Simulation summary

When Zn2SnPCl3 (P4/mmm, #123) is calculated with PET-MAD-S 1.6 (machine-learned potential) (remark: without LO-TO splitting), the ω_max(Γ) is 232 1/cm.